DFT-HSE06 gives a Se-on-Ge substitution in orthorhombic calcium metagermanate perovskite (1 out of 8) a cell parameter a of 5.328 Å, a lattice constant b of 7.489 Å, a lattice parameter c of 5.286 Å, a mean dopant–neighbour distance over the 6 closest atoms of 1.983 Å and a relative change in mean atomic volume of 2.109 %.

TASK predicts that the uranium chromium nitride U2CrN3 (No. 71) has an electronic density of states near the Fermi level (within about 0.4 eV) of 1.105 states/eV per atom, a spin polarization near EF of 65.71 % and a maximum spin magnetic moment on a single atom of 2.554 μB.

DFT-r2SCAN predicts that CoCu3Al6 intermetallic (No. 156) has a cell parameter a of 4.079 Å, a lattice parameter c of 9.841 Å, a ρ of 4.818 g/cm^3, an average distance from each atom to its closest neighbor of 2.422 Å and a shortest interatomic contact of 2.381 Å.

DFT-HSE06 predicts that a (11-20)-oriented surface of IrAg2CuAl4 intermetallic (No. 156) (slab thickness = 8.4 Å) has a computed energy gap of 0.0 eV.

DFT-HSE06 gives Ge substituting for P (next to 4 Al) in In3Al3P2As4 (P3m1) (1 in 6) a computed energy separation between the highest filled and lowest empty states of 0.000 eV.

MACE-MPA-0 (machine-learned potential) predicts that Sr2SnBiO6 (Fm-3m) has a volume per atom of 15 A^3/atom.

DFT-HSE06 gives a neutral Sr-on-Ca antisite in SrCaMgPAs (Cmc21) (60-atom cell) a computed largest Eg near the Fermi energy of 1.859 eV and a computed energy separation between the highest filled and lowest empty states of 1.859 eV.

DFT-HSE06 gives the (001) surface of BaPt4Si4 (I4/m) (4.6 Å film) (remark: doubtful) an electronic density of states near the Fermi level (within about 0.2 eV) of 0.260 states/eV per atom.

DFT-HSE06 gives a neutral In-on-As antisite defect (site 3 of 3) in In4AlP2As3 (No. 44) (30-atom simulation cell, with respect to the elemental phases) (remark: doubtful: it includes the strain energy of another functional's geometry) a formation energy E_f of 3.4 eV.

AM05 gives a neutral Ca vacancy in CaMg4Ag2 intermetallic (No. 136) (supercell of 28 atoms) an electronic density of states near the Fermi level (within about 0.4 eV) of 0.401 states/eV per atom.

DFT-HSE06 predicts that aluminum antimonate (No. 12) has a ΔHf of -2.1 eV/atom.

DFT-r2SCAN predicts that a (11-20)-oriented surface of magnesium lead tin selenide MgPbSnSe3 (No. 156) (slab thickness = 4.1 Å) has an E_surf of 0.2 J/m².

PET-OMat-S (machine-learned potential) gives Li substituting for Au in CrPd2Au (P4/mmm) (1 in 8) a substitutional energy of -0.2 eV.

MACE-MPA-0+D3(BJ) (machine-learned potential) predicts that a neutral O vacancy (next to 1 Mg, 2 Si and 1 Zn) in MgZn3Si2O8 (No. 44) (28-atom simulation cell, with respect to the elemental phases) has a formation energy E_f of 6.6 eV.

PET-OMat-S (machine-learned potential) predicts that a (10-10)-oriented surface of Ba2Pt2Al intermetallic (No. 166) (slab thickness = 6.3 Å) has an E_surf of 0.6 J/m².

DFT (LDA) predicts that a (110)-oriented surface of super-Cmcm indium antimonide (slab thickness = 13.0 Å) (remark: doubtful: it includes the strain energy of another functional's geometry) has an E_surf of 0.7 J/m².